First-principles data

| Crystal | Symmetry | Case | Functional | Result |
|---|---|---|---|---|
| HfCuAg2 | Pmmn | - | r2SCAN | formation energy per atom -0.06 eV atom⁻¹ |
| iron vanadium oxide (FeVO₃) | R3̄, rhombohedral | - | HSE06 | formation energy per atom -2.27 eV atom⁻¹ |
| Cs4Ag2VPS8 | P1 | - | r2SCAN | calculated minimum direct band gap 1.66 eV |
| magnesium indium silicide (MgInSi) | P1̄, triclinic | - | r2SCAN | average volume per atom 22.1 A^3/atom |
| intermetallic Zn₃Bi₂ | P4₂/nmc, tetragonal | spin-unpolarized | r2SCAN+rVV10 | average volume per atom 26.2 A^3/atom |
| FeSbO4 | P-421m | - | r2SCAN+U | G 105 GPa; Young's modulus 269 GPa |
| SiPN₃ | Cc, monoclinic | - | HSE06 | calculated minimum direct band gap 5.84 eV |
| nickel chromium oxide (Ni₃Cr₂O₆) | C2/m, monoclinic | - | r2SCAN+U | K0 180 GPa |